First-principles data

LiCuSe (space group Pnma) was studied in r²SCAN, where its mean atoms-in-molecules (AIM) basin volume for Li equals 3.7 Å3, its mean atoms-in-molecules (AIM) basin volume for Cu equals 14.1 Å3 and its mean atoms-in-molecules (AIM) basin volume for Se equals 29.1 Å3.

Within r2SCAN+rVV10, monoclinic URb₂O₂Cl₄ (space group C2/m) is found to have a mean atoms-in-molecules (AIM) basin volume for Rb of 27.2 Å3, a mean atoms-in-molecules (AIM) basin volume for U of 16.1 Å3, a mean atoms-in-molecules (AIM) basin volume for O of 18.1 Å3 and a mean atoms-in-molecules (AIM) basin volume for Cl of 31.2 Å3.

Sr3Rh2Pd2Sb4 (space group P-3m1) was studied in r2SCAN+rVV10, where its mean atoms-in-molecules (AIM) basin volume for Sr equals 19.8 Å3, its mean atoms-in-molecules (AIM) basin volume for Rh equals 24.3 Å3, its mean atoms-in-molecules (AIM) basin volume for Pd equals 26.3 Å3 and its mean atoms-in-molecules (AIM) basin volume for Sb equals 31.1 Å3.

Pd3Bi (space group Pmmn) was studied in r²SCAN, where its mean atoms-in-molecules (AIM) basin volume for Pd equals 16.7 Å3 and its mean atoms-in-molecules (AIM) basin volume for Bi equals 19.1 Å3.